Computed values

Formula	Symmetry	Case	Functional	Adsorption energy of NH3 by HSE06+D4 [eV]
RhBO3(10-14)	R-3c	slab: large	the study of adsorption in HSE06+D4 (starting from r2SCAN's structures)	-2.48
ScAlO3 (scandium orthoaluminate)	C2/m	(100) face	the study of adsorption in HSE06+D4 (starting from r2SCAN's structures)	-0.81
FeTaO4 (iron orthotantalate)	P2/c	(010) face, slab: large	the study of adsorption in HSE06+D4 (starting from r2SCAN's structures)	-1.21